Simulation summary

SrPbGeSe4 in Ama2 / DFT (LDA) / volume per atom 27 Å³ per atom